{"formula": "tetragonal SnZn2O4", "sg": "P4122", "case": "Pd interstitial (Pd(i))", "xc": "HSE06", "remark": "a further charge may be stable; a lower state may be missing; this method missed its lab check", "q_max (stable charge states) [e]": 4, "q_min (lowest stable charge state) [e]": 0.00}
{"formula": "hexagonal Zr", "sg": "P63/mmc", "case": "C hopping between interstitial positions, slowest axis ∥ [001]", "xc": "PBEsol + harmonic transition-state theory on rescaled r2SCAN geometries and vibrations", "remark": "the same calculation in r2SCAN missed its lab check on diffusivities", "base-10 logarithm of the diffusivity D (m²/s) at 100 °C": -35.9, "base-10 logarithm of the diffusivity D (m²/s) at 400 °C": -22.5, "base-10 logarithm of the diffusivity D (m²/s) at 800 °C": -16.2, "diffusion activation energy Q (from the slope of the Arrhenius plot at 400 °C) [eV]": 2.23, "log10 of the diffusion pre-exponential factor D0 (m²/s) at 400 °C": -5.8}
{"formula": "the aqueous cleavage of the Ge-Ge bond of GeH(GeH3)(OH)-GeH3 (a cluster model of germanium) by HF2⁻ with NH4⁺", "case": "3 further explicit waters, etchant at 1 mol/L, its parts already together, direct path with no adduct", "xc": "LC-ωPBE-D3(BJ)/SMD//B3LYP-D4", "remark": "this method missed its lab check", "ΔG of the reactant complex vs. separated reactants (25 °C) [kJ mol⁻¹]": 19.7, "ΔG(TS) relative to separated reactants (Ge–F formation, Ge–Ge scission, H transfer, 25 °C) [kJ mol⁻¹]": 153.1, "Gibbs free energy change from the separated reactants to the product complex at 25 °C [kJ mol⁻¹]": 9.5}
{"formula": "SiO2 on 4H-SiC(11-20)", "case": "Si atom (bonded to 3 O at 1.61 to 1.63 Å and 1 Si at 2.49 Å; 1.4 Å from the defect's centre; 4.6 Å into the amorphous SiO2 from the interface) at an O vacancy (charge 0; 3.9 Å into the amorphous SiO2 from the interface) in a stack", "xc": "r2SCAN ΔSCF on HSE06 geometries", "remark": "atoms' shifts narrowly missed their lab check; one small model of the interface; the frozen core made Si's shifts 12% too large in test molecules", "ΔEB(Si 2p) relative to the same atom in the defect-free system [eV]": -0.58}
{"formula": "a shorted capacitor of tetragonal (P4mm) BaTiO3 (001) on SrO-ended SrRuO3(001) and under Pd(001)", "case": "17 cation planes thick, ending in TiO2, cubic perovskite SrRuO3 and fcc Pd strained to fit the film, abrupt single-domain model, polarized away from the top interface, reached by spontaneous reversal from the opposite polarity, at the interface that the polarization points toward", "xc": "r2SCAN+rVV10", "remark": "not checked against measurements", "density of atomic contacts across the interface between film-side Ti and electrode-side Sr [per nm²]": 25.4, "smallest interatomic separation between film-side Ti and electrode-side Sr [Å]": 3.40, "average Ti(film)–Sr(electrode) contact distance [Å]": 3.40, "density of atomic contacts across the interface between film-side Ba and electrode-side Sr [per nm²]": 6.4, "smallest interatomic separation between film-side Ba and electrode-side Sr [Å]": 3.99, "average Ba(film)–Sr(electrode) contact distance [Å]": 3.99}
{"formula": "a-SiO2 with 4.1 surface OH sites per nm²", "case": "band of the Si-C stretch of CH2 bonded to C and Si (mixed with the skeletal bend at Si bonded to C, two Cl and O; symmetric Si-O stretch of O bonded to two Si; one mode per cell) at the reacting site after the step O-H* + Si(nPr)Cl3 → O-Si(nPr)Cl2* + HCl, in-plane cell area of 1.5 nm²", "xc": "PBEsol", "remark": "not checked against measurements; one small patch, and a learned potential made the glass; the product may have lower forms; rough, from few k-points", "per-cell infrared absorption intensity summed over x and y in the surface plane [km/mol]": 8.6}
{"formula": "the gas-phase ligand exchange TiHF3 + BH3 → TiH2F2 + BH2F", "xc": "collision-limit rate theory on ωB97M-V//ωB97X-D3(BJ)", "remark": "not checked against measurements; no saddle was found, and the real rate may be far lower; the pair may be trapped as a complex", "log10 of the upper-bound bimolecular rate constant in cm³/(molecule·s) at 100 °C (high-pressure limit)": -17.3, "log10 of the upper-bound bimolecular rate constant in cm³/(molecule·s) at 200 °C (high-pressure limit)": -15.3, "log10 of the upper-bound bimolecular rate constant in cm³/(molecule·s) at 300 °C (high-pressure limit)": -14.1, "log10 of the upper-bound bimolecular rate constant in cm³/(molecule·s) at 400 °C (high-pressure limit)": -13.2}
{"formula": "Ta self-diffusion along the Σ11 (332)[1-10] symmetric tilt grain boundary in bcc Ta", "xc": "PBEsol", "remark": "the same calculation in r2SCAN missed its lab check", "Ta vacancy migration energy along [1-10] [eV]": 1.14, "Ta vacancy migration energy along [11-3] [eV]": 0.55, "energy barrier for migration of tantalum self-interstitials parallel to [1-10] [eV]": 0.66, "energy barrier for migration of tantalum self-interstitials parallel to [11-3] [eV]": 0.73}
{"formula": "amorphous HfSiO4", "case": "reaction Si-O + HCl → Si-Cl + H-O of one molecule with one Si-O bond, at one 1.62 Å bond picked as typical, with the attacked Si bonded to 4 O, and the leaving O to 2 Si at an angle of 138° to the bond", "xc": "r2SCAN+rVV10", "remark": "this method missed its lab check on reaction energies; a learned potential made the glass; other bonds change too; the search is unsure in glasses with a metal; the attacked bond doesn't fully break", "free energy change of the reaction at 25 °C with every gaseous species at 1 bar [eV]": 1.99, "free energy change of the reaction at 400 °C with every gaseous species at 1 bar [eV]": 2.56, "free energy change of the reaction at 900 °C with every gaseous species at 1 bar [eV]": 3.30}
{"formula": "clean Pt(111)", "case": "ordered monolayer of the phosphonic acid C4H11O3P (R-PO(OH)2 → RPO3H* + ½ H2, R = butyl), surface density 4.28 molecules per nm², 2 in each cell", "xc": "rev-vdW-DF2", "remark": "not checked against measurements", "average reaction energy per adsorbate (uncoated surface and gas as reference, negative = favourable) [eV]": -1.07, "monolayer formation energy per unit area from the uncoated surface and the gas (negative if favourable) [eV/nm²]": -4.6, "substrate workfunction (WF) before SAM deposition [eV]": 5.99}
{"formula": "2D α-In2Se3-like AlGaSSe2 with the bottom-to-top atomic sequence Se-Al-S-Ga-Se", "case": "polar form = fourfold metal below, reversed form = fourfold metal above, evaluated at the polar form's lattice", "xc": "LDA", "remark": "not checked against measurements", "absolute VBM position (referenced to the vacuum above) [eV]": -4.803, "energy of the conduction band bottom with the top-side vacuum level set to zero [eV]": -3.574}
{"formula": "oxygen vacancy in amorphous SnO2", "case": "mean of 3 O sites each with 2 Sn nearest neighbours, EF = E_CBM, ½O2 reference", "xc": "HSE06", "remark": "a learned potential made the glass; not checked against measurements", "charged-state formation energy (q = +2) [eV]": 1.36}